Simulation summary

CaSrO₄ [I422] | r2SCAN meta-GGA | ΔH_f: -1.97 eV/atom
Tl₂ClBr [P4/mmm] | PET-MAD-S 1.6 (machine-learned potential) | ΔH_f: -1.14 eV/atom
BaSrNbZrO₆ [Pmmm] | DFT (PBEsol) | ΔH_f: -3.17 eV/atom
In₂AlN₃ [P-3m1] | DFT (PBE) | ΔH_f: -0.07 eV/atom
HfSiC₂ [P-4m2] | PET-OMat-S (machine-learned potential) | ΔH_f: -0.02 eV/atom
CsLaSn₂O₆ [I-42m] | RPBE (remark: doubtful: it includes the strain energy of another functional's geometry) | ΔH_f: -1.71 eV/atom
SiSn [Pm-3m] | WC | ΔH_f: 0.40 eV/atom
NbZr₃O₈ [Pmmm] | DFT (PBE) (remark: doubtful: it includes the strain energy of another functional's geometry) | ΔH_f: -3.07 eV/atom